First-principles data

* gaseous VEt3(OH)⁺, singlet, cation of: triethyl(hydroxo)vanadium: ωB97X-D3(BJ) zero-point energy 5.647 eV
* glassy TiSi2O6, reaction Si-O + H2O → Si-OH + H-O of one molecule with one Si-O bond, at one 1.61 Å bond of the attacked SiO4 unit, selected for low transition-state energy, the leaving O bound to 1 Si and 2 Ti at 111° and 138° from the bond: r²SCAN+rVV10 (remark: a learned potential made the glass; other bonds change too; counted from a lower form of the glass) zero-point correction to the energy of the molecule beside the bond before it reacts (relative to the free gas and the empty glass) 0.12 eV
* Mo((CH3)3CN)2Cl2 adsorbed on Mo(110) precovered with 24.0 B per nm², 1.75 nm² surface supercell: r²SCAN+rVV10//rev-vdW-DF2 (remark: the same calculation in rev-vdW-DF2 missed its lab check on clean surfaces; an adsorbed state may be short-lived; the search may have missed a lower arrangement of the layer) adsorption energy (negative if bound) -3.60 eV
* Y-doped tetragonal (P42/nmc) ZrO2 with Y on 12.5% of cation sites and compensating vacancies on 3.12% of O sites, coherent with the (001) plane of the polar phase at -2% biaxial strain, in its own most stable orientation, one SQS supercell (Zr28Y4O62): r²SCAN+rVV10 (remark: not checked against measurements) mean optical permittivity 4.95
* a-SiO2 capped with 2.1 trimethylsiloxy and 2.1 OH groups per nm², C atom (in C5H10O2; bonded to 4 C) of reacted tBuCOOH (turned into C6H13O2 (with CH3 from the slab, on Si)), adsorbed at an areal density of 0.69/nm²: r²SCAN+rVV10 (remark: one small patch, and a learned potential made the glass; the surface is metastable, as it has a lower form; other products may be lower) shortest bond length C-C 1.53 Å, longest bond length C-C 1.55 Å, height above the adsorbate-free surface's top heavy atom 1.4 Å
* bare β-Si3N4(0001), N atom (bonded to 2 H and N) of intact adsorbed N2H4, coverage 0.67 per nm²: r²SCAN ΔSCF on r²SCAN+rVV10 geometries (remark: its lab check passed, but had no case like this; the surface is metastable, as it has a lower form) core-level N 1s binding energy (from the vacuum level of the adsorbate-free surface, calibrated to one measured line) 406.35 eV, core-level N 1s binding-energy shift (relative to the substrate's own line) 3.72 eV, initial-state part of the N 1s shift (relative to the substrate's own line) 2.21 eV, final-state (screening) part of the N 1s shift (relative to the substrate's own line) 1.51 eV
* C dangling bond (backed by three Si, a C adatom over a second-layer C) with added H near the interface of nitrided SiO2 on the polar faces of 4H-SiC, 0.4 Å into the amorphous SiO2 from interface 1, the Si face, (0001), of 4H-SiC against nitrided SiO2: HSE (remark: one site in one model; a lower structure may be missing; a nearby site is lower; a lower state of another sort isn't counted; this method missed its lab check) binding energy (positive if bound) relative to a free H atom (Fermi level at the VBM of 4H-SiC) 2.38 eV
* Pmc21 MgZnO2 doped with 1.3×10^21 cm^-3 Sb on Zn sites (6.25% substitution), ordered alloy, periodic array of neutral dopants, at the undoped r2SCAN lattice, second-lowest competing form, site symmetry m: r²SCAN (remark: not checked against measurements) energy relative to the preferred form with site symmetry m 0.08 eV, mean nearest-neighbor distance of Sb 2.234 Å, shortest nearest-neighbor distance of Sb 2.174 Å, longest nearest-neighbor distance of Sb 2.265 Å, displacement of Sb from the lattice site 0.31 Å, magnetic moment per dopant 0.96 μB
* solid Al(hmds)2(C7H13N)H (C7H13N has SMILES C1CN2CCC1CC2), molecular crystal, SG P-1, 2 f.u./primitive cell, hypothetical packing modeled on the Ga analog: rev-vdW-DF2 (remark: this method missed its lab check on differences between like compounds; probably too high, as the crystal has no thermal expansion or disorder) sublimation entropy at 298 K and 1 bar 229 J/(mol K)
* alpha-Al2O3 (R-3c), Ge on Al's site next to a vacancy of O, net spin 1 μB at charge 0 and 0 μB at charge -1: DD-r²SCAN transition level above valence band (0/-1) 7.27 eV, transition level below conduction band (0/-1) 2.87 eV
* clean (101) face of anatase-phase TiO2, etch step *OH + *OH → *O + H2O(g) (H2O forming from OH and a neighbouring OH; once the site has reacted with 2 HBr), 1.16 nm² supercell: r²SCAN+rVV10 (remark: charges from the smooth valence density) Bader charge of the reacting H atom at the transition state 0.65 e
* platinum dialuminide (Fm-3m, cubic), fluorite phase, relaxed tensile test along [111], constant confining pressure of 8 GPa, σ and ε referenced to the hydrostatically compressed crystal: r²SCAN transverse strain (along [1-10], at 1% tensile strain) -0.4 %, transverse strain (along [1-10], at 2.5% tensile strain) -0.9 %, transverse strain (along [1-10], at 5% tensile strain) -1.8 %, transverse strain (along [1-10], at 7.5% tensile strain) -2.7 %